Simulation summary

RuO₂ (ruthenium(IV) oxide) [P4₂/mnm], rutile structure, shear on the (001) plane in the [010] direction, remaining stresses relaxed to zero by r2SCAN meta-GGA → shortest Ru–O bond length at peak stress among bonds present in the unstrained crystal 1.92 Å, largest separation of initially neighbouring ruthenium and oxygen atoms at the highest stress reached 2.09 Å